DFT-r2SCAN run on AgSr2F6 (Cmce) finished: RMS atomic displacement (Ag, a axis, 298 K) = 0.081 angstrom, root-mean-square displacement of silver atoms along b at 298 K = 0.105 angstrom, rms displacement of Ag along c at 298 K = 0.105 angstrom, RMS atomic displacement (Sr, a axis, 298 K) = 0.089 angstrom, root-mean-square displacement of strontium atoms along b at 298 K = 0.086 angstrom, rms displacement of Sr along c at 298 K = 0.086 angstrom
DFT-r2SCAN run on RbK2Zn2F7 (I4/mmm) finished: rms displacement of F along c at 298 K = 0.114 angstrom, F RMS displacement ⊥ c at 298 K = 0.122 angstrom
r2SCAN+U run on LaFe2SnO6 (P1) finished: RMS atomic displacement (Sn, a axis, 298 K) = 0.060 angstrom, root-mean-square displacement of tin atoms along b at 298 K = 0.060 angstrom, rms displacement of Sn along c at 298 K = 0.066 angstrom, RMS atomic displacement (O, a axis, 298 K) = 0.081 angstrom, root-mean-square displacement of oxygen atoms along b at 298 K = 0.082 angstrom, rms displacement of O along c at 298 K = 0.087 angstrom
r2SCAN+U run on ZnFeC2O6 (P-1) finished: RMS atomic displacement (C, a axis, 298 K) = 0.073 angstrom, root-mean-square displacement of carbon atoms along b at 298 K = 0.074 angstrom, rms displacement of C along c at 298 K = 0.079 angstrom, RMS atomic displacement (O, a axis, 298 K) = 0.081 angstrom, root-mean-square displacement of oxygen atoms along b at 298 K = 0.081 angstrom, rms displacement of O along c at 298 K = 0.097 angstrom
DFT-r2SCAN run on cotunnite HfO2 finished: RMS atomic displacement (Hf, a axis, 298 K) = 0.053 angstrom, root-mean-square displacement of hafnium atoms along b at 298 K = 0.055 angstrom, rms displacement of Hf along c at 298 K = 0.054 angstrom, RMS atomic displacement (O, a axis, 298 K) = 0.067 angstrom, root-mean-square displacement of oxygen atoms along b at 298 K = 0.072 angstrom, rms displacement of O along c at 298 K = 0.066 angstrom
DFT-r2SCAN run on inverse spinel Mg2SnO4 (Imma) finished: RMS atomic displacement (O, a axis, 298 K) = 0.072 angstrom, root-mean-square displacement of oxygen atoms along b at 298 K = 0.069 angstrom, rms displacement of O along c at 298 K = 0.070 angstrom
DFT-r2SCAN run on GeRuS (Pmn21) finished: RMS atomic displacement (S, a axis, 298 K) = 0.060 angstrom, root-mean-square displacement of sulfur atoms along b at 298 K = 0.059 angstrom, rms displacement of S along c at 298 K = 0.061 angstrom
DFT-r2SCAN run on Al2BeO4 (Pnma) finished: RMS atomic displacement (O, a axis, 298 K) = 0.057 angstrom, root-mean-square displacement of oxygen atoms along b at 298 K = 0.057 angstrom, rms displacement of O along c at 298 K = 0.056 angstrom
DFT-r2SCAN run on CuCoAlSe4 (P4122) finished: rms displacement of Cu along c at 298 K = 0.098 angstrom, Cu RMS displacement ⊥ c at 298 K = 0.098 angstrom, rms displacement of Co along c at 298 K = 0.081 angstrom, Co RMS displacement ⊥ c at 298 K = 0.082 angstrom, rms displacement of Al along c at 298 K = 0.101 angstrom, Al RMS displacement ⊥ c at 298 K = 0.095 angstrom
DFT-r2SCAN run on Cu3Sr2O4Cl2 (I4/mmm) finished: rms displacement of Sr along c at 298 K = 0.104 angstrom, Sr RMS displacement ⊥ c at 298 K = 0.093 angstrom, rms displacement of Cu along c at 298 K = 0.130 angstrom, Cu RMS displacement ⊥ c at 298 K = 0.064 angstrom, rms displacement of O along c at 298 K = 0.147 angstrom, O RMS displacement ⊥ c at 298 K = 0.074 angstrom
DFT-r2SCAN run on trigonal YOF finished: rms displacement of Y along c at 298 K = 0.064 angstrom, Y RMS displacement ⊥ c at 298 K = 0.063 angstrom, rms displacement of O along c at 298 K = 0.076 angstrom, O RMS displacement ⊥ c at 298 K = 0.073 angstrom, rms displacement of F along c at 298 K = 0.085 angstrom, F RMS displacement ⊥ c at 298 K = 0.090 angstrom
DFT-r2SCAN run on Gd2TiO5 (P21/c) finished: RMS atomic displacement (Gd, a axis, 298 K) = 0.073 angstrom, root-mean-square displacement of gadolinium atoms along b at 298 K = 0.066 angstrom, rms displacement of Gd along c at 298 K = 0.076 angstrom, RMS atomic displacement (Ti, a axis, 298 K) = 0.073 angstrom, root-mean-square displacement of titanium atoms along b at 298 K = 0.060 angstrom, rms displacement of Ti along c at 298 K = 0.078 angstrom
r2SCAN+rVV10 run on CdSr2As2 (Cmc21) finished: RMS atomic displacement (As, a axis, 298 K) = 0.088 angstrom, root-mean-square displacement of arsenic atoms along b at 298 K = 0.098 angstrom, rms displacement of As along c at 298 K = 0.112 angstrom
r2SCAN+rVV10 run on CrN4H10S2O8 (P-1) finished: RMS atomic displacement (Cr, a axis, 298 K) = 0.107 angstrom, root-mean-square displacement of chromium atoms along b at 298 K = 0.107 angstrom, rms displacement of Cr along c at 298 K = 0.105 angstrom, RMS atomic displacement (N, a axis, 298 K) = 0.111 angstrom, root-mean-square displacement of nitrogen atoms along b at 298 K = 0.118 angstrom, rms displacement of N along c at 298 K = 0.116 angstrom
r2SCAN+U run on VBaAs2O8 (P21/c) finished: RMS atomic displacement (As, a axis, 298 K) = 0.087 angstrom, root-mean-square displacement of arsenic atoms along b at 298 K = 0.085 angstrom, rms displacement of As along c at 298 K = 0.082 angstrom, RMS atomic displacement (O, a axis, 298 K) = 0.116 angstrom, root-mean-square displacement of oxygen atoms along b at 298 K = 0.117 angstrom, rms displacement of O along c at 298 K = 0.119 angstrom
DFT-r2SCAN run on AlCaH5 (P21/c) finished: RMS atomic displacement (H, a axis, 298 K) = 0.158 angstrom, root-mean-square displacement of hydrogen atoms along b at 298 K = 0.168 angstrom, rms displacement of H along c at 298 K = 0.152 angstrom
DFT-r2SCAN run on SrScO5As (C2/c) finished: RMS atomic displacement (As, a axis, 298 K) = 0.067 angstrom, root-mean-square displacement of arsenic atoms along b at 298 K = 0.066 angstrom, rms displacement of As along c at 298 K = 0.073 angstrom, RMS atomic displacement (O, a axis, 298 K) = 0.102 angstrom, root-mean-square displacement of oxygen atoms along b at 298 K = 0.090 angstrom, rms displacement of O along c at 298 K = 0.099 angstrom
DFT-r2SCAN run on MgAl2Si2 (P-3m1) finished: rms displacement of Mg along c at 298 K = 0.117 angstrom, Mg RMS displacement ⊥ c at 298 K = 0.131 angstrom, rms displacement of Al along c at 298 K = 0.102 angstrom, Al RMS displacement ⊥ c at 298 K = 0.092 angstrom, rms displacement of Si along c at 298 K = 0.095 angstrom, Si RMS displacement ⊥ c at 298 K = 0.091 angstrom
DFT-r2SCAN run on AuGaS2 (R-3m) finished: rms displacement of Au along c at 298 K = 0.078 angstrom, Au RMS displacement ⊥ c at 298 K = 0.154 angstrom, rms displacement of Ga along c at 298 K = 0.113 angstrom, Ga RMS displacement ⊥ c at 298 K = 0.098 angstrom, rms displacement of S along c at 298 K = 0.077 angstrom, S RMS displacement ⊥ c at 298 K = 0.097 angstrom
DFT-r2SCAN run on ZnCu2O4 (I41/a) finished: rms displacement of Cu along c at 298 K = 0.060 angstrom, Cu RMS displacement ⊥ c at 298 K = 0.069 angstrom, rms displacement of Zn along c at 298 K = 0.073 angstrom, Zn RMS displacement ⊥ c at 298 K = 0.087 angstrom, rms displacement of O along c at 298 K = 0.071 angstrom, O RMS displacement ⊥ c at 298 K = 0.090 angstrom
r2SCAN+U run on MnAl2AsO8 (Cmmm) finished: RMS atomic displacement (As, a axis, 298 K) = 0.049 angstrom, root-mean-square displacement of arsenic atoms along b at 298 K = 0.052 angstrom, rms displacement of As along c at 298 K = 0.044 angstrom, RMS atomic displacement (O, a axis, 298 K) = 0.063 angstrom, root-mean-square displacement of oxygen atoms along b at 298 K = 0.066 angstrom, rms displacement of O along c at 298 K = 0.057 angstrom
r2SCAN+U run on UCr2O6 (P-31m) finished: rms displacement of Cr along c at 298 K = 0.058 angstrom, Cr RMS displacement ⊥ c at 298 K = 0.055 angstrom, rms displacement of U along c at 298 K = 0.044 angstrom, U RMS displacement ⊥ c at 298 K = 0.050 angstrom, rms displacement of O along c at 298 K = 0.075 angstrom, O RMS displacement ⊥ c at 298 K = 0.072 angstrom
r2SCAN+U run on UMoO5 (Pcca) finished: RMS atomic displacement (O, a axis, 298 K) = 0.097 angstrom, root-mean-square displacement of oxygen atoms along b at 298 K = 0.097 angstrom, rms displacement of O along c at 298 K = 0.093 angstrom
r2SCAN+U run on CsFe3Se2O6F6 (P-3m1) finished: rms displacement of Cs along c at 298 K = 0.163 angstrom, Cs RMS displacement ⊥ c at 298 K = 0.142 angstrom, rms displacement of Fe along c at 298 K = 0.124 angstrom, Fe RMS displacement ⊥ c at 298 K = 0.073 angstrom, rms displacement of Se along c at 298 K = 0.126 angstrom, Se RMS displacement ⊥ c at 298 K = 0.085 angstrom